When SrTa3O6 (No. 160) is calculated with r2SCAN+SOC, the density of states within about 0.4 eV of the Fermi level is 0.390 states/eV per atom.
We ran r2SCAN+SOC on the (110) BaSr2Zn surface (No. 123) (11.2 Å film) and found that its work function is 2.5 eV.
We ran PBEsol on LaRhAl11 (No. 2) and found that its density of states within about 0.4 eV of the Fermi level is 0.414 states/eV per atom.
When Hf3Cu2Al7 (No. 166) is calculated with BEEF-vdW, the density of states within about 0.4 eV of the Fermi level is 0.362 states/eV per atom.
When TiW2 (No. 139) is calculated with HSE12s, the density of states within about 0.2 eV of the Fermi level is 0.862 states/eV per atom and the mean Fermi velocity is 4.663 10⁵ m/s.
When neutral antisite I on the Br sublattice in Cs2PdI2Br4 (No. 139) (36-atom cell, from the pure elements) is calculated with PBEsol, the formation energy is 0.3 eV.
We ran LDA on the (100) BaMnPF surface (No. 129) (5.9 Å film) and found that its work function is 2.4 eV.
We ran MACE-MPA-0 (machine-learned potential) on Ta3NbRu6 (No. 38) and found that its transverse speed of sound in a polycrystal is 2.053 km/s and its elastic Debye temperature is 274.5 K.
When a neutral Sn interstitial in SnMoTe4 (No. 187) (24-atom cell) is calculated with vdW-DF3-opt2, the density of states within about 0.4 eV of the Fermi level is 0.382 states/eV per atom.
We ran r²SCAN on the (100) HfGeO4 surface (No. 141) (10.0 Å film) and found that its electron affinity is 3.6 eV.
We ran HSE06 on the (10-11) Sr4Pt2Au surface (No. 166) (8.8 Å film) and found that its calculated band gap is 0.0 eV.
When Ag substituting for Mn in MnZn2WO6 (No. 146) (1 in 4) is calculated with r2SCAN+rVV10 (remark: not the ground state), the calculated widest gap near the Fermi level is 1.485 eV and the calculated gap between filled and empty levels is 0.000 eV.
We ran HSE06 on the (110) TiIrCoSi surface (No. 216) (10.4 Å film) (remark: not the ground state) and found that its magnetic moment is 0.3 μB per atom.
When La14InAl (No. 123) is calculated with SOGGA, the density of states within about 0.4 eV of the Fermi level is 1.421 states/eV per atom.
We ran PBEsol on CsClF2 (No. 12) and found that its calculated widest gap near the Fermi level is 3.633 eV and its calculated gap between filled and empty levels is 3.633 eV.
We ran r²SCAN on Sn7Ge2Si5 (R3m) and found that its lattice constant a is 4.268 Å and its lattice constant c is 73.59 Å.
We ran optB88-vdW on P substituting for O (site 3 of 4) in AsNbO4 (Pc) (1 in 16) and found that its calculated widest gap near the Fermi level is 0.623 eV and its calculated gap between filled and empty levels is 0.623 eV.
We ran LDA+U on the (110) Zn2CdO3 surface (No. 36) (10.1 Å film) and found that its calculated smallest direct gap is 0.963 eV.
We ran PBEsol on RhNi3 (No. 139) and found that its lattice constant a is 3.549 Å, its lattice constant c is 7.178 Å, its density is 10.25 g/cm³, its mean distance to the nearest neighbour is 2.509 Å and its shortest distance between two atoms is 2.509 Å.
When Ga substituting for Pt (next to 8 Al and 4 Pt) in MnPt3Al2 (No. 123) (1 in 12) is calculated with mBEEF, the density of states within about 0.4 eV of the Fermi level is 0.301 states/eV per atom, the net spin moment of the cell is 0.000 μB and the largest spin moment on one atom is 4.154 μB.
We ran PBEsol on Sc2Al3Ge2 (No. 12) and found that its density of states within about 0.2 eV of the Fermi level is 0.321 states/eV per atom.
When the (001) NbO2 surface (No. 14) (7.6 Å film) is calculated with PBEsol, the work function is 4.7 eV.
When an isolated sheet of AsSe2 (No. 5) (2 layers) is calculated with HSE03 (remark: doubtful), the ionization energy is 5.6 eV.
When W substituting for Nb in Ti3NbN (No. 166) (1 in 7) is calculated with r2SCAN+SOC, the substitution energy is 0.2 eV.